Calculated properties

We ran r2SCAN on the O interstitial at the asymmetric Σ75 (3 -4 0)/(2 -11 10) GB (θ = 52.2°) in CsCl-structured RuAl (position 3 in the MLIP stability order of 127 sites (most stable = 1), coverage of 0.75 solute atoms per nm²) (remark: not checked against measurements) and found that its segregation energy relative to the most stable site in bulk RuAl (negative if bound) is -1.72 eV.